SnMg₃P₂Se₂ (P3m1) by r2SCAN+rVV10 -> calculated energy gap 0.18 eV
BaLa3As3S (P4/mmm) by r²SCAN -> calculated energy gap 0.00 eV
FeV2O4 (Fd-3m) by r2SCAN+U+rVV10 -> calculated energy gap 1.02 eV
AuVCl6 (R-3) by r2SCAN+U+rVV10 -> calculated energy gap 1.48 eV